DFT results

At the r2SCAN+D3(BJ)-ATM level, C₄H₉Cl₂F₃O₃PTeSb [P2₁/c] shows a hole conductivity effective mass (directional harmonic mean) of 3.680 m_e.
According to TASK, C₅H₈F₄N₂O [C2/c] (remark: doubtful) has a hole conductivity effective mass (directional harmonic mean) of 8.652 m_e.
At the PBEsol level, InGaZnO₄ [R3m] ((112̄0) biaxial strain, ε = +1.5%) (remark: doubtful) shows a hole conductivity effective mass (directional harmonic mean) of 0.993 m_e.
At the r2SCAN level, AgPS₃ [Immm] (remark: doubtful) shows a hole conductivity effective mass (directional harmonic mean) of 1.196 m_e.